DFT results

harmonic transition-state theory on r2SCAN+rVV10//rev-vdW-DF2 run on the reaction CH3CHC* → CH2CHC* + H* on Ir(100) (remark: the same calculation in rev-vdW-DF2 missed its lab check on barriers) finished: log10 of the forward rate coefficient in s⁻¹ at 200 °C = 7.1, log10 of the forward rate coefficient in s⁻¹ at 300 °C = 8.0, log10 of the forward rate coefficient in s⁻¹ at 400 °C = 8.7, log10 of the reverse rate constant in s⁻¹ at 300 °C, per site at unit coverages = 4.3
harmonic transition-state theory on r2SCAN+rVV10//rev-vdW-DF2 run on reaction Ru(C2H5)Cp(CO)2* + H* → Ru(C2H5)(CO)2* + CpH* on Ru(10-15) precovered with 11.8 H per nm², supercell area of 1.69 nm² (remark: the same calculation in rev-vdW-DF2 missed its lab check on clean surfaces' barriers; only an estimate, as no saddle converged; may be too fast, as any rise to the separated fragments isn't counted) finished: log10 of the forward rate constant in site⁻¹ s⁻¹ at 200 °C and unit coverages = -15.0, log10 of the forward rate constant in site⁻¹ s⁻¹ at 300 °C and unit coverages = -9.8, log10 of the forward rate constant in site⁻¹ s⁻¹ at 400 °C and unit coverages = -6.2
harmonic transition-state theory on r2SCAN+rVV10//rev-vdW-DF2 run on MoO2Br2* → MoOBr2* + O* on Mo(321) already carrying 7.2 × 10¹⁴ CO/cm², supercell area of 1.11 nm² (remark: the same calculation in rev-vdW-DF2 missed its lab check on clean surfaces' barriers; the layer rearranges into a higher form than its reference, and a lower one may exist; it may split as it lands; may be too fast, as any rise to the separated fragments isn't counted) finished: log10 of the forward rate coefficient in s⁻¹ at 200 °C = 8.1, log10 of the forward rate coefficient in s⁻¹ at 300 °C = 8.9, log10 of the forward rate coefficient in s⁻¹ at 400 °C = 9.6
harmonic transition-state theory on RPBE//rev-vdW-DF2 run on the reaction C2H2* → 2 CH* on Si-terminated Mo3Si(110) precovered with 17.7 Si per nm², 1.35 nm² cell (remark: the surface itself rearranges; the search may have missed a lower arrangement of the layer; the barrier may be too low, as DFT didn't follow the whole path) finished: log10 of the forward rate coefficient in s⁻¹ at 200 °C = -3.5, log10 of the forward rate coefficient in s⁻¹ at 300 °C = -0.6, log10 of the forward rate coefficient in s⁻¹ at 400 °C = 1.5, log₁₀ of the surface reaction probability per collision from the gas phase at 300 °C = -1.6
harmonic transition-state theory on r2SCAN+rVV10//rev-vdW-DF2 run on the reaction Cu(hfac)(cod)* → Cu(cyclo[CCH2CH2CHCHCH2CH2CH])(hfac)* + H* on Al-terminated θ-CuAl2(001) precovered with 1.6 hfac per nm², 1.83 nm² cell, cod: 1,5-cyclooctadiene, hfac: hexafluoroacetylacetonate (remark: the same calculation in rev-vdW-DF2 missed its lab check on clean surfaces' barriers; the surface itself rearranges; the layer rearranges into a higher form than its reference, and a lower one may exist; an adsorbed state may be short-lived; it may split as it lands; the barrier may be far too high, as the path may not begin at the reactant's lowest pose; may be too fast, as any rise to the separated fragments isn't counted) finished: log10 of the forward rate coefficient in s⁻¹ at 200 °C = -2.9, log10 of the forward rate coefficient in s⁻¹ at 300 °C = -0.2, log10 of the forward rate coefficient in s⁻¹ at 400 °C = 1.7
harmonic transition-state theory on RPBE//rev-vdW-DF2 run on the reaction Rh(hfac)(CO)2* → Rh(CF3C(O)CC(CF3)O)(CO)2* + H* on Rh(111) precovered with 4.5 C2H5 per nm², 1.57 nm² cell, hfac: hexafluoroacetylacetonate (remark: the barrier may be too high, as the path starts above the reactants' lowest state; may be too fast, as any rise to the separated fragments isn't counted; the reactant is unbound in this method, so this means little) finished: log10 of the forward rate coefficient in s⁻¹ at 200 °C = -13.3, log10 of the forward rate coefficient in s⁻¹ at 300 °C = -8.9, log10 of the forward rate coefficient in s⁻¹ at 400 °C = -5.7
harmonic transition-state theory on r2SCAN+rVV10//rev-vdW-DF2 run on reaction Al(iPr-amd)(CH3)* → Al(CH3)* + iPr-amd* on Al/Cu-terminated η2-CuAl(001) (axes b < c < a), iPr-amd: N,N'-diisopropylacetamidinate (remark: the same calculation in rev-vdW-DF2 missed its lab check on barriers; the barrier may be far too high, as the path may not begin at the reactant's lowest pose) finished: log10 of the forward rate coefficient in s⁻¹ at 200 °C = -2.2, log10 of the forward rate coefficient in s⁻¹ at 300 °C = 0.8, log10 of the forward rate coefficient in s⁻¹ at 400 °C = 2.8, log10 of the reverse rate constant in s⁻¹ at 300 °C, per site at unit coverages = 2.8
harmonic transition-state theory on optB88-vdW//rev-vdW-DF2 run on elimination of one N(CH3)2 ligand from surface-bound Al(N(CH3)2)2(cyclopentadienyl), leaving Al(N(CH3)2)(cyclopentadienyl)* and N(CH3)2* on the Al-terminated (100) face of RuAl (remark: the same calculation in rev-vdW-DF2 missed its lab check on barriers; an adsorbate's ring lies on the surface, and has nearly left its metal) finished: log10 of the forward rate coefficient in s⁻¹ at 200 °C = 5.2, log10 of the forward rate coefficient in s⁻¹ at 300 °C = 6.6, log10 of the forward rate coefficient in s⁻¹ at 400 °C = 7.7